## Mo3WS8 in Imm2
GFN1-xTB (tight binding) results
remark: doubtful: it relaxed to a cell whose proportions differ from the given one's by over 8%
bulk modulus: 56 GPa

## Co-Ag compound CoAg in P3m1, -1% biaxial strain in the (0001) plane
PBEsol results
volume: 13.5 Å³ per atom

## Sc2Co7B3 (scandium cobalt boride) in P6/mmm
PBE results
volume: 10.9 Å³ per atom

## BAl2N3 in Immm
r2SCAN results
hole mass (harmonic mean over directions): 0.572 m_e